Q: What does r²SCAN, of the electrons alone, at long wavelengths give for HfSr2SiO6 (Fm-3m)?
A: The birefringence is 0.000 and the refractive index is 1.983.

Task: estimate the HSE06, of the electrons alone, at long wavelengths result for TaHfLuO6 (P2_1/c).
Answer: birefringence 0.056 and refractive index 2.018